DFT results

Calculations on the (010) surface of La2CuSi2 (C2/m) (8.4 Å film) with GGA-PBEsol yield a density of states within about 0.2 eV of the Fermi energy of 0.809 states/eV per atom. Calculations on the (101) facet of tetragonal Nb2Cu (I4/mcm) (13.3 Å film) with v2-sregTM yield a density of states within about 0.2 eV of the Fermi energy of 1.137 states/eV per atom. With r²SCAN, we obtain for the (10-11) facet of rhombohedral Ti6Co7 (R-3m) (12.1 Å film) (remark: doubtful) a density of states within about 0.2 eV of the Fermi energy of 0.976 states/eV per atom and a spin polarisation in the vicinity of the Fermi level of -31.95 %. Calculations on orthorhombic CoCuInBi (Pmc21) with GGA-PBEsol yield a density of states within about 0.2 eV of the Fermi energy of 0.735 states/eV per atom. Calculations on the (101) facet of tetragonal Co5Ga4Al (P4/mmm) (8.3 Å film) with GGA-PBEsol yield a density of states within about 0.2 eV of the Fermi energy of 0.724 states/eV per atom, a spin polarisation in the vicinity of the Fermi level of -21.40 % and a highest spin magnetic moment among all atomic sites of 1.327 Bohr magnetons. Calculations on a 2D slab of monoclinic VPdTe4 (Cm) (1 layer) with r²SCAN+D3(BJ) yield a density of states within about 0.2 eV of the Fermi energy of 0.302 states/eV per atom, a spin polarisation in the vicinity of the Fermi level of -13.36 % and a highest spin magnetic moment among all atomic sites of 1.483 Bohr magnetons. Calculations on the (010) facet of monoclinic AgAuS2 (C2/m) (3.6 Å film) with MVS yield a density of states within about 0.2 eV of the Fermi energy of 0.701 states/eV per atom. With GGA-PBEsol, we obtain for orthorhombic Ti2ZnO (Cmcm) a density of states within about 0.2 eV of the Fermi energy of 0.720 states/eV per atom.